First-principles data

Calculations on La₃InO₃ (C2/m, #12) with r2SCAN yield an electrons per atom (filled shells, In 5p) of 2.3, a band centre from the Fermi level (filled shells, In 5p) of -0.74 eV, an electrons per atom (filled shells, O 2p) of 4.7 and a band centre from the Fermi level (filled shells, O 2p) of -4.73 eV.